At the r2SCAN level, a neutral Ni vacancy in Zr2Ni2Si3 [Cmcm] (Ni-rich) shows a defect formation enthalpy ΔH_f of 1.7 eV.

According to r2SCAN, a neutral vacancy on the N sublattice in FeNaN [P6₃mc] (N-rich) has a defect formation enthalpy ΔH_f of 2.3 eV.